Simulation summary

crystal; symmetry; theory; polycrystalline longitudinal sound velocity [km s⁻¹]; transverse wave speed c_T in a polycrystalline solid [km s⁻¹]; Debye characteristic temperature from elastic data [K]
orthorhombic Ga2B3P5; No. 44; r2SCAN meta-GGA; 8.465; 5.323; 712.4
Ti2NbPt; Fm-3m; SevenNet-0 (machine-learned potential); 4.385; 1.018; 136.6
monoclinic Cs3RbPb4I12; No. 6; DFT (PBEsol); 2.004; 1.083; 102.5
monoclinic Al2Ga2GeSb2Te; No. 5; DFT (PBEsol); 4.374; 2.482; 271.6
monoclinic PbSn2ZnSe2S2; No. 8; DFT (PBEsol); 3.063; 1.616; 182.5
ScTaB4; Immm; DFT (PBEsol); 8.693; 5.670; 882.8
monoclinic Sc2SeS2; No. 6; DFT (PBEsol); 4.799; 2.747; 323.8
cubic Co4SnSi7; No. 215; r2SCAN meta-GGA; 6.943; 3.496; 492.0
cubic IrPtCuGa; No. 216; PET-OMAD-S (machine-learned potential); 4.257; 1.941; 274.2
cubic Zn2Si; No. 225; PET-OMAD-S (machine-learned potential); 4.275; 1.312; 175.1
monoclinic Sc6Bi4SeS; No. 12; DFT (PBEsol); 4.159; 2.317; 268.1
TaNbNi; Ima2; DFT (PBEsol); 5.170; 2.517; 339.6